Computed values

formula & space group & case & method & remark & effective mass of electrons [mₑ] \\
\hline
MoWS2Se2 & P2/m & - & GLLB-SC & doubtful & 0.67 \\
CsGaO2 & C2/m & - & GGA-PBEsol & - & 0.28 \\
KTlLiRhF$_{6}$ & #216 & - & GGA-PBEsol & - & 1.98 \\
Fr$_{2}$MgSeS & #46 & - & GGA-PBEsol & - & 0.22 \\
Sr2Ba3CdPb2Te8 & C2/m & - & GGA-PBEsol & - & 0.16 \\
TaTe4Cl & C2/c & - & r2SCAN+D3(BJ) & - & 0.61 \\
AgZnPSO$_{3}$ & #1 & - & HSE & - & 0.37 \\
zinc carbodiimide & #166 & - & r²SCAN & - & 0.67 \\
Zn2GeO4 & R-3 & - & r2SCAN+D3(BJ) & - & 0.30 \\
In$_{3}$GaTeSe$_{2}$S & #10 & - & r2SCAN+D3(BJ) & - & 0.15 \\
BaLuAgS$_{3}$ & #63 & - & PBEsol+U & - & 0.64 \\
Hf$_{4}$PtS$_{10}$ & #12 & 2D sheet, 2 layers & rVV10 & - & 0.75 \\
Li$_{2}$SrSe$_{2}$ & #164 & - & DFT-LDA & - & 0.62 \\
As$_{2}$S$_{2}$Se & #14 & 2D sheet, 1 layer & rVV10 & - & 0.73 \\
Cu$_{2}$GeSSe$_{2}$ & #36 & - & r²SCAN & - & 0.07 \\
MgSn$_{5}$Te$_{6}$ & #12 & - & r²SCAN & - & 0.22 \\